[PBEsol] Hf3ZrC4 in Pmmm: θ_D from elastic constants = 576.1 K
[PET-OMAD-S (machine-learned potential)] alpha-PbO2-type MgH₂, relaxed from Pca21: θ_D from elastic constants = 697.5 K
[MACE-MPA-0 (machine-learned potential)] Al₅P₃Se₃ in Pmm2, #25: θ_D from elastic constants = 372.0 K
[HSE06] ZrTiAg in I4mm, #107: θ_D from elastic constants = 334.7 K
[PBEsol] Rb₂KPdCl₆ in I4/m, #87: θ_D from elastic constants = 152.7 K
[PBEsol] HfNbW₂C₄ in Cmmm, #65: θ_D from elastic constants = 600.4 K
[BEEF-vdW] Ca₂SeH₂ in P-3m1, #164: θ_D from elastic constants = 396.9 K
[PBEsol] Sc₃Te in Cmcm, #63: θ_D from elastic constants = 331.4 K
[r2SCAN] alpha-SnS in Pnma, at 1.5 GPa: θ_D from elastic constants = 237.3 K; vs expt.: SnS (orthorhombic layer, Pnma) at ambient pressure: Debye temperature = 300 K (calorimetric, three-dimensional Debye fit over narrow temperature range)
[PBEsol] Ba₂GeSiN₄ in I-4, #82: θ_D from elastic constants = 392.8 K
[WC] K2ZrH6 in P-62m: θ_D from elastic constants = 430.7 K
[PBEsol] Cu₂PbS₂Se in Imm2, #44: θ_D from elastic constants = 196.3 K
[PBEsol] BaPtWO6 in P312: θ_D from elastic constants = 286.9 K
[MACE-MPA-0 (machine-learned potential)] K₂Bi₂O₅ in P1, #1: θ_D from elastic constants = 196.0 K
[PBEsol] MoGeO₂ in C2/m, #12 (remark: doubtful: it relaxed to a cell whose proportions differ from the given one's by over 8%): θ_D from elastic constants = 498.8 K
[r2SCAN] nisbite (NiSb₂): θ_D from elastic constants = 299.8 K